Computed values

Calculations on α-cristobalite-like carbon dioxide (100) (8.2 Å film) with DFT (LDA) (remark: doubtful: it includes the strain energy of another functional's geometry) yield an E_surf of 0.10 J/m^2.

With PET-OMAD-S (machine-learned potential), we obtain for the (100) surface of D022 TiAl3 [I4/mmm] (3.8 Å film) an E_surf of 1.83 J/m^2.

Calculations on the (010) surface of Pb5S3Se2 [Immm] (12.2 Å film) with PW91 (remark: doubtful: it includes the strain energy of another functional's geometry) yield an E_surf of 0.23 J/m^2.

With MACE-MPA-0 (machine-learned potential), we obtain for β-lead(II) fluoride (111) (13.6 Å film) an E_surf of 0.20 J/m^2.

With PET-OMat-S (machine-learned potential), we obtain for the (100) surface of FeMoSi2 [P21] (13.9 Å film) an E_surf of 2.59 J/m^2.

Calculations on C14 zirconium dialuminide (101̄0) [P6₃/mmc] (9.2 Å film) with EAM (force field) yield an E_surf of 1.16 J/m^2.

With DFT (PBE), we obtain for the (100) surface of TiVO4 [I-4m2] (5.6 Å film) an E_surf of 0.48 J/m^2.

With spline MEAM (force field), we obtain for bcc tungsten (110) (6.7 Å film) an E_surf of 2.93 J/m^2. In experiments on W (Im-3m), the mean surface energy is 2.8 J/m² (solid-vapor surface).

Calculations on the (100) surface of LaNiBN [P4/nmm] (3.8 Å film) with MACE-MPA-0 (machine-learned potential) yield an E_surf of 1.21 J/m^2.

With DFT (PBEsol), we obtain for rock-salt lutetium monosulfide (001) (8.0 Å film) an E_surf of 0.65 J/m^2.

Calculations on the (110) surface of IrCoAl2 [Fm-3m] (6.2 Å film) with PET-OMat-S (machine-learned potential) yield an E_surf of 1.95 J/m^2.

With PET-OMAD-S (machine-learned potential), we obtain for monoclinic ordered Ge₀.₅Si₀.₅O₂ (010) [Pc] (7.1 Å film) an E_surf of 1.50 J/m^2.

Calculations on orthorhombic Cd2 Hg1 S1 Te2 (010) [Imm2] (4.5 Å film) with DFT (LDA) (remark: doubtful: it includes the strain energy of another functional's geometry) yield an E_surf of 0.30 J/m^2.

Calculations on orthorhombic O4 Ru1 W1 (100) [Cmmm] (6.8 Å film) with DFT (r2SCAN) yield an E_surf of 1.42 J/m^2.

Calculations on the (110) surface of CuAlTe2 [I-42d] (6.5 Å film) with DFT (PBE) yield an E_surf of 0.28 J/m^2.

With PET-OMAD-S (machine-learned potential), we obtain for monoclinic As2 Ga3 Sb1 (100) [C2] (18.5 Å film) an E_surf of 0.55 J/m^2.

With DFT (PBEsol), we obtain for the (110) surface of NbRu2Al [Fm-3m] (8.7 Å film) an E_surf of 2.80 J/m^2.

Calculations on the (10-10) surface of Sn3SeTe2 [P-3m1] (15.1 Å film) with DFT (r2SCAN) (remark: doubtful: it includes the strain energy of another functional's geometry) yield an E_surf of 0.26 J/m^2.

With SevenNet-0 (machine-learned potential), we obtain for trigonal Hg1 N2 Ti1 (112̄0) [P3m1] (5.1 Å film) an E_surf of 0.71 J/m^2.

Calculations on a (112̄0) slab of rhombohedral LiAlS₂ (lithium aluminum disulfide) [R3m] (11.3 Å film) with DFT (r2SCAN) (remark: doubtful: it includes the strain energy of another functional's geometry) yield an E_surf of 0.39 J/m^2.

Calculations on a (100) slab of orthorhombic RuS₂ (ruthenium disulphide) [Pnnm] (4.5 Å film) with PET-OMat-S+D3(BJ) (machine-learned potential) yield an E_surf of 2.03 J/m^2.

Calculations on rhombohedral Al1 Ga1 O3 (0001) [R3̄] (13.3 Å film) with SevenNet-0 (machine-learned potential) yield an E_surf of 0.90 J/m^2.

With PET-OMat-S (machine-learned potential), we obtain for hexagonal Co1 Ni1 (112̄0) [P6̄m2] (4.9 Å film) an E_surf of 2.50 J/m^2.

Calculations on fluorite-type cobalt disilicide (111) (9.2 Å film) with PET-MAD-S 1.6 (machine-learned potential) yield an E_surf of 1.51 J/m^2.

Calculations on the (100) surface of SrPdZnSi2 [I-4m2] (6.4 Å film) with PET-OMat-S (machine-learned potential) yield an E_surf of 0.92 J/m^2.

With DFT (r2SCAN), we obtain for tetragonal Ge2 Pd2 Sr1 (100) [I4/mmm] (6.5 Å film) an E_surf of 0.98 J/m^2.

With DFT (PBE), we obtain for orthorhombic lanthanum scandate (001) [Pnma] (11.3 Å film) (remark: doubtful: it includes the strain energy of another functional's geometry) an E_surf of 1.14 J/m^2.

Calculations on orthorhombic Mo2 W1 (010) [Cmmm] (20.0 Å film) with DFT (PBEsol) yield an E_surf of 3.35 J/m^2.

Calculations on 211 MAX phase vanadium aluminum carbide (101̄0) (7.6 Å film) with DFT (r2SCAN) (remark: doubtful: it includes the strain energy of another functional's geometry) yield an E_surf of 3.26 J/m^2.

With PBE+D3(BJ), we obtain for the (11-20) surface of GaAlAsBi [R3m] (6.5 Å film) an E_surf of 0.61 J/m^2.

Calculations on tetragonal Li3 P1 S2 Se2 (100) [P4̄2₁m] (6.2 Å film) with DFT (LDA) (remark: doubtful: it includes the strain energy of another functional's geometry) yield an E_surf of 0.38 J/m^2.

With EAM (force field), we obtain for dhcp elemental silver (0001) (16.3 Å film) an E_surf of 0.86 J/m^2. In the lab, Ag (Fm-3m) shows a mean surface energy of 1.14 J/m² (crystal-vapor).